1. MgO (Fm-3m, no. 225): SevenNet-l3i5 (machine-learned potential) Voigt–Reuss–Hill shear modulus 99.48 GPa, isotropic Young's modulus in the Voigt–Reuss–Hill (VRH) scheme 239.4 GPa, second-order elastic constant C11 240.3 GPa, second-order elastic constant C12 81.47 GPa, second-order elastic constant C44 115.6 GPa, Poisson's ratio (Hill) 0.203 [measured: shear modulus = 129 GPa (isotropic-solid value), Young's modulus = 310 GPa (ceramic, typical value), C11 = 286 GPa (periclase, single crystal, 298 K), C12 = 96 GPa, C44 = 156 GPa (periclase, single crystal), Poisson's ratio = 0.18 (rock salt, 293 K)]